Calculated properties

## clean rutile TiO2(110), surface Ti atom (bonded to 5 O, and to N of the adsorbate; 1.0 Å below the adsorbate-free surface's top heavy atom) beside the adsorbed product of the step NH3 → NH2* + H* (NH3 dissociates at a bond to H), coverage 0.87 × 10¹⁴ cm⁻²
HSE06 ΔSCF on r2SCAN+rVV10 geometries results
remark: the product may have lower forms; less sure, as electrons probably drifted into a level that the hole pulls down; less sure for a transition metal in a compound
core-level Ti 2p3/2 binding-energy shift (relative to the substrate's own line): -0.02 eV

## thermal ALD of NbSi2 on Si-terminated NbSi2(10-12) from Nb(CH3O)5, then SiH2I2, doses: 10 Pa for 2 s then 100 Pa for 10 s, with 5 s purges
a mean-field microkinetic model on r2SCAN+rVV10//rev-vdW-DF2 (worse than guessing on published processes) results
remark: this model missed its lab check; growth from the precursor alone may be false; the model has no sink for the precursor's carbon, so any that stays limits growth; some by-products' volatility is assumed; saturation is unsure, as dense layers rebuild the surface; no growth of NbSi2, with solid SiO2 favoured; that may be false, as this functional puts deposition too far uphill
net Nb growth per cycle (200 °C): 0.032 atoms/nm²
net Si growth per cycle (200 °C): 0.063 atoms/nm²
net Nb growth per cycle (300 °C): 0.00 atoms/nm²
net Si growth per cycle (300 °C): 0.00 atoms/nm²

## V_N + 2H defect close to the interface of SiO2 on the polar faces of GaN, distance from interface 1 1.3 Å, within GaN, (0001) Ga-face in contact with SiO2
hybrid DFT (HSE06) results
remark: one site in one model; shallow levels aren't counted; the passivant doesn't stay bonded at the defect; the defect moves or rebonds away from this site; includes a wider rearrangement of the stack; its depth differs with its charge
stable charge with the Fermi level at the VBM of GaN: 5 e
stable charge with the Fermi level at the CBM of GaN: -1 e

## amorphous In-Ga-Zn-O (In:Ga:Zn = 2:3:1), O atom (bonded to 1 In, 1 Ga and 2 Zn; 3.13 Å from the defect) at an O vacancy holding two H (charge +2; as one H on metal and a hydroxyl; the missing O was bonded to 1 In and 2 Ga; nearest metals Ga at 1.8 Å, In at 2.2 Å, Ga at 2.5 Å, Ga at 3.4 Å and Ga at 3.8 Å)
DFT (r2SCAN) results
remark: such values missed their lab check; a learned potential made the glass; the sign means little, as η is near 1
quadrupole coupling C_Q of ¹⁷O: 2.09 MHz
field-gradient asymmetry η: 0.98